When the Fe2PtNi (110) surface [Pmmm] (d_slab = 6.4 Å) is calculated with GGA-PBEsol, the surface energy γ is 2.22 J/m^2.

We ran GGA-PBEsol on the Nb2CN (10-10) surface [P-3m1] (d_slab = 5.2 Å) and found that its surface energy γ is 2.59 J/m^2.